Calculated properties

According to r2SCAN+U, monoclinic CrVO4 in C2/m has an elastic constant (C22) of 392 GPa.
According to r2SCAN+U+rVV10, triclinic Ni(CO3)(O2) in P1 has an elastic constant (C24) of -1.0 GPa, an elastic constant (C25) of -1.0 GPa, an elastic constant (C26) of -12.6 GPa, an elastic constant (C34) of -2.5 GPa, an elastic constant (C35) of 0.4 GPa and an elastic constant (C36) of -0.9 GPa.
At the r2SCAN+rVV10 level, monoclinic Ba2NiAs2 in C2/m shows an elastic constant (C15) of 0.8 GPa and an elastic constant (C25) of 1.8 GPa.
At the r2SCAN+rVV10 level, trigonal La6Co2Ir in P-31m shows an elastic constant (C13) of 13.7 GPa.
According to r2SCAN, monoclinic CoNi in C2/m has an elastic constant (C46) of 1.9 GPa.
According to r2SCAN, monoclinic Ba2Mg5Zn4 in C2/m has an elastic constant (C46) of -6.5 GPa.
According to r2SCAN+U, Ni2P5O16 in P2/c has an elastic constant (C12) of 8.1 GPa and an elastic constant (C13) of 23.7 GPa.
At the r2SCAN level, Ca2NbO4 in Pbam shows an elastic constant (C44) of 85.1 GPa, an elastic constant (C55) of 42.0 GPa and an elastic constant (C66) of 90.9 GPa.
At the r2SCAN level, tetragonal YCo2Ga2 in I4/mmm shows an elastic constant (C44) of 37.8 GPa.
At the r2SCAN level, monoclinic FeAuO in Cm shows an elastic constant (C25) of 2.0 GPa.
According to r2SCAN, Sr3Ir7Zn2 in R-3m has an elastic constant (C14) of 8.9 GPa.
According to r2SCAN+U, rhombohedral AgNi2IrO6 in R3 (remark: elastically unstable) has an elastic constant (C44) of -8.1 GPa and an elastic constant (C14) of 40.7 GPa.
According to r2SCAN+rVV10, rhombohedral In4SnGeSe8 in R3m has an elastic constant (C44) of 1.8 GPa.
At the r2SCAN+rVV10 level, Ba2AsTe4 in P21/m shows an elastic constant (C15) of -1.2 GPa.
At the r2SCAN+U level, Cu3Ni4ZrO12 in Im-3 shows an elastic constant (C44) of 74.5 GPa.
At the r2SCAN level, tetragonal Zr3Cu2Al in P4/mmm shows an elastic constant (C12) of 81.0 GPa and an elastic constant (C44) of 56.2 GPa.